DFT results

crystal & symmetry & case & functional & remark & result \\
\hline
diamond cubic Si & Fd-3m & Ta on Si's site, charge 0, spin 1/2, about D2d symmetry, nucleus: Si with 4 Si at 2.36 Å, 6.66 Å from the atom with the most spin, mean of 8 alike & DD-PBE0 on HSE06 geometries & the isotropic part lacks core polarization & ²⁹Si a$_{iso}$ -2.03 MHz; ²⁹Si dipolar hyperfine coupling T (A∥ = a$_{iso}$ + 2T) -0.05 MHz \\
the reaction Al(CH3)Cl2* → AlCl2* + CH3* on Al-terminated Al3Ta(110) & - & - & r2SCAN+rVV10//rev-vdW-DF2 & the same calculation in rev-vdW-DF2 missed its lab check; the saddle has no imaginary mode on a rigid slab & activation barrier relative to the adsorbed reactant 0.85 eV; transition-state energy referenced to the vapour-phase reactant -1.29 eV \\
Cl on O's site in amorphous In-Ga-Zn oxide (In:Ga:Zn = 5:1:6) & - & Fermi level at the conduction band minimum, against ½Cl2 and ½O2 & DFT-HSE06 & a learned potential made the glass; not checked against measurements; the sites that gave a value needn't be typical; some sites trap no further electrons; some of its traps are shallow in r2SCAN, and may ionise in a larger cell & standard deviation of the site-dependent formation energy for the charge state q = -1 0.66 eV \\
the reaction TiCpCl2* + AlH(CH3)2Cl* → TiHCpCl2* + Al(CH3)2Cl* on Al-terminated γ-TiAl(110) & - & - & RPBE//rev-vdW-DF2 & this method puts whole depositions too far uphill; may include the slab's own magnetism; a bond is so stretched that an adsorbate may be little more than its pieces & reaction energy at infinite separation of the adsorbed species -0.29 eV \\
3-atom palladium cluster supported on hydroxylated α-Al$_2$O$_3$(0001) bearing 15.3 bridging OH per square nanometre & - & unreacted with the surface & DFT-PBEsol & the same calculation in r2SCAN+rVV10 missed its lab check; the flat form isn't level & energy of the heaped or upright form less the flat-lying form -0.34 eV \\
a free-standing (010) film of 6 cation layers cut from monoclinic (P21/c) HfO2 & - & 1×2 cell, bare & HSE06 on r2SCAN+rVV10 geometries & not checked against measurements & specific surface energy (mean of both faces) 1.4 J m-2; total energy relative to the bulk m-phase (P21/c) 392.2 meV per cation; absolute difference in E$_{vac}$ between the top and bottom surfaces 0.00 eV \\
tetragonal (P42/nmc) HfO$_2$ doped with 6.25 at.% Si (cation basis) & - & clamped to the polar phase's (001) plane at 0% biaxial strain, in its own lowest orientation, one quasi-random Hf30Si2O64 cell & DFT-r2SCAN & the same calculation in r2SCAN+rVV10 missed its lab check; the tetragonal cell is distorted, and is tetragonal only on average & ⟨ε^S⟩, static relative permittivity 27.8; out-of-plane static permittivity at fixed strain, fourfold axis in plane 32.0; lowest principal low-frequency permittivity at constant strain, electronic plus ionic 18.6; middle eigenvalue of the static dielectric tensor at fixed strain 30.4; largest principal static dielectric constant at fixed strain 34.4 \\
monoclinic Ga$_2$O$_3$ & - & N substituting for O, charge 0, spin 1/2, on the O site with 3 Ga at a mean 1.87 Å, about Cs symmetry, nucleus: Ga with 3 O at 1.84 to 1.87 Å and 1 N at 1.88 Å, 1.88 Å from the atom with the most spin, mean of 2 alike & PBEsol on HSE06 geometries & - & nuclear quadrupole coupling constant (NQCC) of gallium-69 16.0 MHz; spin density integrated over the atom's Voronoi cell 0.001 electrons \\
bare TiN (100) substrate & - & C atom (bonded to 2 H and 2 C; 3.2 Å above the adsorbate-free surface's top heavy atom) of intact adsorbed butanal, coverage 0.86 per nm² & PBEsol ΔSCF on r2SCAN+rVV10 geometries & not checked against measurements; the hole is probably overscreened in this small cell & core-level C 1s binding-energy shift (relative to C bonded to 2 H and 2 C in gaseous butanal, 1.50 and 1.52 Å from its heavy neighbours, after adding the adsorbate-free surface's work function) -3.16 eV \\
InGaZnO$_4$ & P2/m, monoclinic & Cr substituting for Ga, Ga and Zn ordered in rows, charge +1, spin 1, about Cs symmetry, nucleus: In with 6 O at 2.14 to 2.23 Å, 3.61 Å from the atom with the most spin, mean of 2 alike & PBEsol on HSE06 geometries & the sign means little, as η is near 1 & C$_Q$(¹¹⁵In) 145 MHz \\
ordinary In–O bond in the vicinity of the interface of amorphous Al$_2$O$_3$ on amorphous InGaZnO$_4$ & - & 3.3 Å into the amorphous InGaZnO4 from interface 2, total charge 0, reaction: In-O + HF → In-F + H-O & DFT-HSE06 & one path at one site in one model; the start was held apart, and is no minimum; the start is hardly a minimum; the path dips below its start; not checked against measurements & reaction energy, ΔE -0.73 eV \\
GaN & - & Fe substituting for Ga, charge -1, spin 2, about Cs symmetry, nucleus: Ga with 4 N at 1.92 to 1.96 Å, 3.15 Å from the atom with the most spin & r2SCAN on HSE06 geometries & - & nuclear quadrupole coupling constant (NQCC) of gallium-69 -9.43 MHz; spin density integrated over the atom's Voronoi cell 0.008 electrons \\
3C-SiC & - & Se substituting for C, charge +2, no free-carrier scattering, 1e20 defects/cm³, 300 K, relaxation-time approximation & HSE06 (partly with r2SCAN force constants) + T-matrix and Boltzmann transport & the same calculation in r2SCAN missed its lab check on dopants that give free carriers; the defect's scattering is probably a little low; may not be converged in the phonon mesh & cut-off frequency below which phonon modes account for 50% of the lattice heat conduction 2.1 THz; phonon MFP at 50% thermal conductivity accumulation 2300 nm \\
Nb & Im$\bar{3}$m, cubic & substrate-free layer, 2.35 nm thick, parallel to the (110) plane, 10 atomic layers, 300 K, current along [001] & RPBE on rescaled r2SCAN geometries & not checked against measurements & ballistic conductance per unit width at E − E$_F$ = -0.2 eV 54.5 G₀/nm; ballistic conductance per unit width at E − E$_F$ = -0.1 eV 53.6 G₀/nm; ballistic conductance per unit width at E − E$_F$ = +0.1 eV 48.1 G₀/nm; ballistic conductance per unit width at E − E$_F$ = +0.2 eV 44.0 G₀/nm \\
GaN:Ca,Ti (25 and 25 cat%, respectively), layered hexagonal structure with the layers fixed flat & - & stress-free, one quasi-random Ga24Ca12Ti12N48 cell & DFT-r2SCAN & not checked against measurements & energy difference from the wurtzite phase, E − E$_{wurtzite}$ 201.9 meV per formula unit \\
polar o-Hf$_{0.5}$Zr$_{0.5}$O$_2$ with 3.12% of the cations replaced by Be and 1.56% of the O sites left vacant as compensation & - & stress-free, one quasi-random Zr16Hf15BeO63 cell, single domain, axis 1 the long one and 3 along the polarization as counted from fluorite & DFT-r2SCAN & not checked against measurements & elastic tensor component C$_{11}$ 346 GPa; elastic tensor component C$_{22}$ 384 GPa; elastic tensor component C$_{33}$ 377 GPa; elastic tensor component C$_{23}$ 123 GPa; elastic tensor component C$_{13}$ 100 GPa; elastic tensor component C$_{12}$ 133 GPa \\
SiO$_2$(101) (α-cristobalite, NH$_2$ coverage 4.9 nm⁻²) & - & reaction NH2* + BuSH → SBu* + NH3 (BuSH = butanethiol), 1.63 nm² cell & HSE06-D3(BJ)//r2SCAN+rVV10 & not checked against measurements; the slab has a lower form; the surface is metastable, as it has a lower form & ΔE, separated reactants → separated products -0.11 eV \\
gas-phase InCl(NH$_2$)$_2$ fragmentation yielding InCl(NH$_2$) and NH$_2$ & - & - & PBE0-D3(BJ)//ωB97X-D3(BJ) & not checked against measurements & BDE at 0 K 2.85 eV \\
Mo(110) (clean surface) & - & N atom (in C2H6N; bonded to 2 C, and to 2 Mo of the surface) of the adsorbed product of the step Hf(NMe2)4 → Hf(NMe2)3* + NMe2*, coverage 0.89 per nm² & RPBE ΔSCF on r2SCAN+rVV10 geometries & its lab check passed, but had no case like this; the product may have lower forms & N 1s XPS peak position on a Fermi-referenced binding-energy scale calibrated with one measured line 398.52 eV \\
interstitial hydrogen in amorphous indium gallium zinc oxide (In:Ga:Zn = 3:1:1) & - & - & DFT-r2SCAN & a learned potential made the glass; not checked against measurements; some of its traps are shallow in r2SCAN, and may ionise in a larger cell & σ[E(OH + 2 adjacent trapped e⁻) − E(hydride)] across sites for q = -1 0.34 eV \\
amorphous In-Ga-Zn-O (In:Ga:Zn = 2:2:1) & - & In atom (bonded to 5 O; 3.95 Å from the defect) at interstitial H (charge -1; as H on metal; nearest metals Zn at 1.8 Å, In at 1.8 Å, Ga at 2.5 Å, Ga at 3.1 Å and In at 3.2 Å) & HSE06 on r2SCAN geometries & such values missed their lab check, which had only other elements; a learned potential made the glass; usually not the lowest form at this charge & C_Q (e²qQ/h) of ¹¹⁵In -250 MHz \\
CH$_3$N* on Si-terminated CoSi$_2$(111) precovered with 13.5 Si*/nm² & - & 1.12 nm² cell & rev-vdW-DF2 & this method missed its lab check on clean surfaces; the surface itself rearranges & E$_{form}$ (ref. CH$_4$(g), NH$_3$(g), H$_2$(g)) 0.21 eV; coverage-induced change in adsorption energy from the clean surface (positive if weaker) -0.88 eV \\
Ru(EtCp)2 adsorbed on hydroxylated rutile SnO2(110), with 4.7 terminal OH and 4.7 bridging OH per nm² & - & coverage 0.78 per nm², intact & HSE06-D3//r2SCAN+rVV10 & not checked against measurements; the gap nearly closes, so it's sensitive to the cell and method; depends on the slab's thickness & binding energy to the surface (negative if bound) -0.88 eV \\
gas-phase reaction Ru(dmbd)(CO)2 + C6H5OH → RuH(OC6H5)(dmbd)(CO)2 & - & second reactant: a molecular model of a phenolic hydroxyl; surface modeled: an oxidised carbon mask, or a resist; dmbd: 2,3-dimethylbutadiene & ωB97X-V & - & q$_{Hirshfeld}$(Ru) in the product 0.34 e \\